DFT results

Q: What does MACE-MPA-0 (machine-learned potential) give for Cd<sub>2</sub>Zn<sub>2</sub>S<sub>3</sub>Se (P3m1) (+0.5% (0001) biaxial strain)?
A: The lowest optical phonon at the zone centre (negative if imaginary) is 18.76 cm⁻¹.